DFT results

## orthorhombic Sn4La3Ca3 (space group Amm2), 119Sn Mössbauer effect
DFT (r2SCAN) results
mean isomer shift δ with respect to CaSnO3 or SnO2: 1.88 mm/s

## η6-Sn4Cu5 (space group C2), 119Sn Mössbauer effect
DFT (r2SCAN) results
mean isomer shift δ with respect to CaSnO3 or SnO2: 2.08 mm/s

## tetragonal Sn2Pt5 (space group P4/mmm), 119Sn Mössbauer effect
DFT (r2SCAN) results
mean isomer shift δ with respect to CaSnO3 or SnO2: 1.28 mm/s

## La3RhSn2 (space group Pnma), 119Sn Mössbauer spectrum
DFT (r2SCAN) results
mean isomer shift δ with respect to CaSnO3 or SnO2: 1.86 mm/s